RPBE on rescaled r²SCAN geometries predicts that a pair of substitutional Mn and Si atoms on the Cu sublattice of cubic copper [Fm-3m] (3.59 Å pair in a 108-site cell, parent sites 3.57 Å apart, 4 host atoms common to both first shells) (remark: the same calculation in r2SCAN missed its lab check on indium's pairs in Cu and Ag) has a pair binding energy (positive when binding is favorable) of 0.001 eV.
PBEsol on rescaled r²SCAN geometries gives the complex of an interstitial N atom and a substitutional P_Mo defect in cubic molybdenum [Im-3m] (supercell of 108 sites, d_pair = 1.73 Å, no host neighbors in common, CN(N–Mo) = 5) (remark: not checked against measurements; the interaction reaches far, so further shells and periodic images may matter) a pair binding energy (positive when binding is favorable) of 0.674 eV.
RPBE on rescaled r²SCAN geometries predicts that the N_i-O_i defect pair in hexagonal elemental ruthenium [P63/mmc] (supercell of 96 sites, pair distance 2.23 Å, 1 shared host neighbour, N with 4 and O with 4 neighbouring Ru) (remark: not checked against measurements) has a pair binding energy (positive when binding is favorable) of -1.003 eV.
r2SCAN predicts that the As_Si–C_Ni pair with C off-center in orthorhombic nickel monosilicide [Pnma] (MnP prototype, 96-site cell, d_pair = 4.22 Å, d_sites = 3.48 Å, no host atom neighboring both defects, C adjacent to 4 Si + 1 Ni) (remark: not checked against measurements; may include binding to the vacancy beside C; the interaction reaches far, so further shells and periodic images may matter) has a pair binding energy (positive when binding is favorable) of -0.083 eV.
r2SCAN gives interstitial C paired with Cu substituting for Ru in cubic ruthenium monoaluminide [Pm-3m] (CsCl prototype, 108 atoms in the defect-free supercell) (remark: not checked against measurements) a binding energy of the lowest-energy configuration found (positive = attractive) of -0.074 eV.
RPBE on rescaled r²SCAN geometries gives the defect pair of copper and off-center sulfur, each replacing one aluminum atom, in cubic aluminium [Fm-3m] (separated by 2.34 Å, their lattice sites by 2.82 Å, no host atom adjacent to both, 4 Al around S, 108-site supercell) (remark: the same calculation in r2SCAN missed its lab check on indium's pairs in Cu and Ag; may include binding to the vacancy beside S; may not be converged with the k-mesh) a pair binding energy (positive when binding is favorable) of 0.052 eV.